{"formula": "AgTaCl6", "sg": "R-3", "case": "+1.5% biaxial strain in the (0001) plane", "xc": "DFT (PBEsol)", "energy difference ΔE with respect to the unstrained lattice [meV per atom]": 0.863, "direction-averaged in-plane stress σip (positive for tension) [GPa]": 0.360}
{"formula": "Ag-Cu-Al compound AgCuAl2", "sg": "Pmm2", "case": "cell parameters taken from AgCuZn2", "xc": "DFT (r2SCAN)", "computed band gap [eV]": 0.00}
{"formula": "CsRbCaBr4 (cesium rubidium calcium bromide)", "sg": "I4mm", "case": "cell parameters taken from CsRbCaCl4", "xc": "DFT (r2SCAN)", "lowest zone-center optical phonon frequency (negative if imaginary) [cm-1]": 36.88, "relative permittivity εr (electronic contribution, averaged over directions)": 2.870, "long-wavelength index of refraction (isotropic average)": 1.694, "birefringence n∥ − n⊥ relative to the optic axis": 0.002}
{"formula": "PdSnTe2", "sg": "R-3m", "xc": "SG4", "lowest zone-center optical phonon frequency (negative if imaginary) [cm-1]": 89.91}
{"formula": "ordered Mg0.5Cd0.5S0.5Se0.5", "sg": "P6_3mc", "xc": "hybrid DFT (HSE06)", "remark": "without LO-TO splitting", "maximum zone-center phonon frequency (no LO-TO splitting) [cm-1]": 345}
{"formula": "O3-sodium cobalt oxide", "case": "+2% (0001) biaxial strain, out-of-plane dimension fixed", "xc": "AM05+U", "computed direct gap Eg,dir [eV]": 2.370}
{"formula": "MgRhCu2", "sg": "P4/mmm", "xc": "hybrid DFT (HSE06)", "remark": "doubtful: it includes the strain energy of another functional's geometry", "heat of formation [eV per atom]": -0.26}
{"formula": "Li2TlRhO4", "sg": "P2/m", "xc": "hybrid DFT (HSE06)", "average volume per atom [Å³ per atom]": 10.6}
{"formula": "ordered MgS0.25Se0.75", "sg": "Cm", "xc": "MACE-MPA-0 (machine-learned potential)", "average volume per atom [Å³ per atom]": 26.2}
{"formula": "Ta-Ir-Rh-Zn compound TaIrRhZn", "sg": "I-4m2", "case": "uniaxial [001] strain of +1.5%, laterally clamped", "xc": "DFT (r2SCAN)", "remark": "without LO-TO splitting", "maximum zone-center phonon frequency (no LO-TO splitting) [cm-1]": 197}
{"formula": "ZnGa2SnO6 (zinc gallium tin oxide)", "sg": "P-3m1", "xc": "PET-MAD-S 1.6+D3(BJ) (machine-learned potential)", "Voigt–Reuss–Hill shear modulus [GPa]": 43.52, "VRH-averaged elastic modulus E [GPa]": 109.7, "second-order elastic constant C11 [GPa]": 278.1, "second-order elastic constant C12 [GPa]": 122.3, "second-order elastic constant C13 [GPa]": 35.66, "second-order elastic constant C33 [GPa]": 43.52}
{"formula": "Ca2PCl", "sg": "R-3m", "xc": "DFT (PBEsol)", "remark": "without LO-TO splitting", "maximum zone-center phonon frequency (no LO-TO splitting) [cm-1]": 276}
{"formula": "strontium acetylide-I", "case": "under biaxial strain of -0.5% in the (100) plane", "xc": "DFT (PBEsol)", "energy difference ΔE with respect to the unstrained lattice [meV per atom]": 0.454, "direction-averaged in-plane stress σip (positive for tension) [GPa]": -0.737}
{"formula": "LaNb2Ru3", "sg": "P4/mmm", "case": "+2.4% biaxial strain in the (100) plane, other dimensions held", "xc": "DFT (PBEsol)", "remark": "without LO-TO splitting", "maximum zone-center phonon frequency (no LO-TO splitting) [cm-1]": 249}
{"formula": "Au3In", "sg": "Pm-3m", "xc": "optB86b-vdW", "DOS near EF (about ±0.2 eV) [states/eV per atom]": 0.323, "average vF [10⁵ m/s]": 11.40}
{"formula": "niobium diboride", "sg": "P6_3/mmc", "xc": "PET-OMat-S (machine-learned potential)", "average volume per atom [Å³ per atom]": 10.0}
{"formula": "H2InBr5", "sg": "P1", "xc": "M11", "computed band gap [eV]": 8.85}
{"formula": "MgCd2WN4 (magnesium cadmium tungsten nitride)", "sg": "I-42m", "xc": "DFT (PBEsol)", "conduction-band effective mass [m₀]": 0.53}
{"formula": "Pd-Cu-Au-Zn compound Pd6Cu2AuZn3", "sg": "Cmmm", "xc": "MACE-MPA-0 (machine-learned potential)", "heat of formation [eV per atom]": -0.36}
{"formula": "delta-Pd2Al3", "case": "3 GPa", "xc": "hybrid DFT (HSE06)", "computed band gap [eV]": 0.00}
{"formula": "LuY3Ag2", "sg": "P4/mmm", "xc": "DFT (PBEsol)", "computed band gap [eV]": 0.00}
{"formula": "Y2InAl", "sg": "Amm2", "case": "on the lattice of Y2InSn", "xc": "DFT (r2SCAN)", "DOS near EF (about ±0.2 eV) [states/eV per atom]": 0.818, "free-carrier plasma energy averaged over all directions [eV]": 3.099, "direction-averaged resistivity scaling figure of merit (ρ0λ) [10⁻¹⁶ Ω m²]": 18.31}
{"formula": "BaCa8As2P4", "sg": "P1", "xc": "MACE-MPA-0 (machine-learned potential)", "Voigt–Reuss–Hill shear modulus [GPa]": 21.16, "VRH-averaged elastic modulus E [GPa]": 54.05, "highest Γ-point phonon frequency of the simulation cell [cm-1]": 255.1, "ΔH_mix relative to BaCa8As6 (R-3) and BaCa8P6 (R-3) [meV per atom]": 4.227, "Poisson's ratio (Voigt–Reuss–Hill average)": 0.277, "longitudinal sound velocity vl (polycrystalline) [km/s]": 4.934}
{"formula": "Mo2B3", "sg": "Imm2", "xc": "PET-OMat-S (machine-learned potential)", "average volume per atom [Å³ per atom]": 9.7}
{"formula": "K3NbO4", "sg": "Imm2", "xc": "MACE-MPA-0 (machine-learned potential)", "heat of formation [eV per atom]": -2.20}
{"formula": "WPtGe (tungsten platinum germanide)", "sg": "P4/nmm", "xc": "DFT (r2SCAN)", "computed band gap [eV]": 0.00}
{"formula": "Cu2HfBr6", "sg": "R-3", "xc": "SevenNet-0 (machine-learned potential)", "second-order elastic constant C44 [GPa]": 2.25, "Poisson's ratio (Voigt–Reuss–Hill average)": 0.284, "longitudinal sound velocity vl (polycrystalline) [km/s]": 1.599, "aggregate shear-wave velocity VS [km/s]": 0.879, "elastic Debye temperature θD [K]": 93.35}
{"formula": "Ga2AlP3", "sg": "P3m1", "case": "+2% biaxial strain in the (0001) plane, other dimensions held", "xc": "DFT (r2SCAN)", "avg. NN distance rNN [Å]": 2.379, "smallest first-neighbour distance of aluminum [Å]": 2.380, "longest Al–neighbour distance in the first coordination sphere [Å]": 2.398}
{"formula": "Ga5P3Sb2", "sg": "R3m", "case": "+1.6% uniaxial strain along [11-20], other dimensions held", "xc": "SevenNet-0 (machine-learned potential)", "lowest zone-center optical phonon frequency (negative if imaginary) [cm-1]": 27.58}
{"formula": "Mg-Y-Ir-Ga compound MgYIr2Ga2", "sg": "P-3m1", "case": "+2% (0001) biaxial strain, out-of-plane dimension fixed", "xc": "SCAN+rVV10", "DOS near EF (about ±0.2 eV) [states/eV per atom]": 0.331, "energy difference ΔE with respect to the unstrained lattice [meV per atom]": 13.35, "direction-averaged in-plane stress σip (positive for tension) [GPa]": 6.769}
{"formula": "bismuth metasilicate", "sg": "Cmc2_1", "case": "uniaxial [100] strain of -3%, laterally clamped", "xc": "r2SCAN+D3(BJ)-ATM+SOC", "energy difference ΔE with respect to the unstrained lattice [meV per atom]": 5.185, "uniaxial stress (tension positive) [GPa]": -4.085}
{"formula": "Ge3Si5", "sg": "R3m", "case": "+1.6% uniaxial strain along [0001]", "xc": "GFN1-xTB (tight binding)", "average volume per atom [Å³ per atom]": 23.0}